First-principles data

Calculations on LaY2Au3 (P4/mmm) with r2SCAN yield a compression modulus of 86 GPa.

With r2SCAN, we obtain for hexagonal La3 Ni2 Pt1 Zn3 (No. 189) a compression modulus of 79 GPa.

With r2SCAN, we obtain for Ti6NbSn (Amm2) a compression modulus of 113 GPa.

With r2SCAN, we obtain for orthorhombic Ag1 Cu3 (No. 47) a compression modulus of 141 GPa.

With r2SCAN, we obtain for trigonal Al1 Cu4 Ga1 Zr2 (No. 164) a compression modulus of 140 GPa.

Measurements on Rh (Fm-3m) find a bulk modulus of 270.4 GPa (measurement temperature between 1 and 300 K). With r2SCAN, we obtain for hexagonal Rh (elemental rhodium) (No. 194) a compression modulus of 283 GPa.

Calculations on cubic Al2 La1 Y1 (No. 225) with r2SCAN yield a compression modulus of 58 GPa.

With r2SCAN, we obtain for Dy2Ni2Sn (P4/mbm) a compression modulus of 95 GPa.

Calculations on orthorhombic Bi1 Hf1 O6 Zr1 (No. 35) with r2SCAN yield a compression modulus of 186 GPa.

With r2SCAN, we obtain for tetragonal As4 Be1 Cd1 Ge2 (No. 82) a compression modulus of 68 GPa.

Calculations on monoclinic Co3(AsO4)2 (cobalt orthoarsenate) (No. 14) with r2SCAN+U yield a compression modulus of 105 GPa.

Calculations on orthorhombic B2 Cs1 O6 Ta1 (No. 31) with r2SCAN yield a compression modulus of 90 GPa.

Calculations on CH3NdO7S (P41) with r2SCAN+rVV10 yield a compression modulus of 46 GPa.

With r2SCAN, we obtain for cubic Co1 Ge1 Mn1 Rh1 (No. 216) a compression modulus of 198 GPa.

With r2SCAN, we obtain for ScMgCuAu (F-43m) a compression modulus of 98 GPa.

Calculations on hexagonal Au1 Er1 Sn1 (No. 186) with r2SCAN yield a compression modulus of 88 GPa.

Calculations on orthorhombic Mg1 O4 Sn1 Zn1 (No. 74) with r2SCAN yield a compression modulus of 155 GPa.

With r2SCAN, we obtain for K4CuV5O15Cl (P4) a compression modulus of 42 GPa.

With r2SCAN, we obtain for tetragonal Ca1 N2 Rh2 Sr1 (No. 115) a compression modulus of 109 GPa.

With r2SCAN, we obtain for trigonal O9 Ru2 Sc1 Sr3 (No. 164) a compression modulus of 175 GPa.

Calculations on C24H30N4O6P2 (P-1) with r2SCAN+rVV10 yield a compression modulus of 18 GPa.

Calculations on TaSe (R-3m) with r2SCAN+rVV10 yield a compression modulus of 60 GPa.

Calculations on monoclinic F6 Sn2 V1 (No. 12) with r2SCAN+U+rVV10 yield a compression modulus of 34 GPa.

Calculations on tetragonal Ca3 La1 (No. 129) with r2SCAN yield a compression modulus of 19 GPa.

With r2SCAN, we obtain for CrFe2Ni (I4/mmm) a compression modulus of 156 GPa.

With r2SCAN, we obtain for hexagonal Ba3 Mg1 O9 Pt2 (No. 194) a compression modulus of 114 GPa.

With r2SCAN+U, we obtain for triclinic B2 Ba1 Ni1 O5 (No. 1) a compression modulus of 57 GPa.

Calculations on monoclinic Ge1 O6 Ta2 (No. 9) with r2SCAN yield a compression modulus of 124 GPa.

With r2SCAN, we obtain for tetragonal Co1 Ir9 Ru2 (No. 123) a compression modulus of 350 GPa.

With r2SCAN, we obtain for Ti2FeCoRh2Al2 (P-4m2) a compression modulus of 202 GPa.

With r2SCAN, we obtain for cubic Al6 Cd4 Mo1 O16 (No. 217) a compression modulus of 93 GPa.

With r2SCAN, we obtain for hexagonal Pd1 Sc6 Te2 (No. 189) a compression modulus of 78 GPa.